r²SCAN with HSE06 band edges predicts that V_{Be} in BeCu2S4Si (I-42m) (in the growth that favours it most) (remark: further charges may be stable) has an energy of formation for net charge -2 with the electron chemical potential at the VBM of 2.82 eV. r2SCAN gives a (1 0 1) slab of tetrataenite (FeNi) (top layer FeNi, then FeNi) a γ_surf of 2.34 J/m2. r²SCAN with HSE06 band edges gives Ho on Mg's site in MgBe2S3 (Cc) (remark: further charges may be stable; 4f levels left out) a (+1/0) level relative to the valence band maximum of 3.40 eV and a donor ionization energy (+1/0) of 0.72 eV. r²SCAN with HSE06 band edges predicts that In on Cd's site in Cu2CdSnS4 (Pmn21) (in the growth that favours it most) has a defect formation energy with E_F halfway between the VBM and CBM of 0.23 eV. r²SCAN with HSE06 band edges predicts that Al_{Mg} in Mg3O6Te (R-3) (in the growth that favours it most) (remark: further charges may be stable) has a defect formation energy with E_F halfway between the VBM and CBM of 0.63 eV. r²SCAN+rVV10 with HSE06 band edges gives Ag vacancy in AgCuZnSiTe4 (I-4) (in the growth that favours it most) a defect formation energy with E_F halfway between the VBM and CBM of -0.14 eV. r2SCAN predicts that the (100) surface of Rb3TiF7 (P4/mbm) (ending in Rb over F, from the bulk band edges) has an E_vac − E_VBM of 6.41 eV. r²SCAN+rVV10 with HSE06 band edges predicts that Li on Cd's site in MgCdTe2 (Pmc21) (remark: further charges may be stable) has an emission FWHM at 300 K for electron capture in charge state 0 of 0.33 eV.